Task: estimate the r²SCAN result for one added water molecule (whole or as two hydroxyls) in amorphous InGaZnO4 of low density (5.24 g/cm³) (at a site beside a void where it rests at charge 0 as two hydroxyls, with O bonded to In at 2.06 Å, In at 2.09 Å, and O bonded to Zn at 2.02 Å, In at 2.33 Å, In at 2.38 Å) (remark: a learned potential made the glass; not checked against measurements, and a related check on crystals missed; one site in one model).
Answer: energy difference ΔE (two hydroxyls minus intact molecule) -0.42 eV